ordered Zr₀.₅Ti₀.₅S₂Br₁.₅Cl₀.₅ (space group P1)
functional: LDA
remark: doubtful: it includes the strain energy of another functional's geometry
mixing energy relative to Zr₂S₄Br₃Cl and Ti₂S₄Br₃Cl in the P1 structure: 5.258 meV/atom